compound	system	theory	isotropic component of the boron-11 hyperfine interaction [MHz]	dipolar hyperfine coupling T of ¹¹B (A∥ = a_iso + 2T) [MHz]	e²qQ/h for ¹¹B [MHz]	N↑ − N↓ in the atom's Voronoi cell [electrons]
zinc blende BN	defect pair of beryllium on the boron site and a nitrogen-site vacancy (Be_B–V_N), charge +1, spin 1/2, about C3v symmetry, nucleus: B with 4 N at 1.52 to 1.59 Å, 2.58 Å from the atom with the most spin, mean of 6 alike	PBEsol on HSE06 geometries	1.09	0.57	0.51	0.002